Calculated properties

Task: estimate the DFT-LDA result for the (100) surface of LaNiSiN (space group P4/nmm) (7.6 Å film).
Answer: average DOS within approximately ±0.2 eV of the Fermi level 0.599 states/eV per atom

Task: estimate the HSE06 hybrid DFT result for a neutral As-on-In antisite defect in In₂Ga₃As₄Sb (space group I-4m2) (30-atom cell, from the pure elements) (remark: doubtful: it includes the strain energy of another functional's geometry).
Answer: formation energy E_f 1.72 eV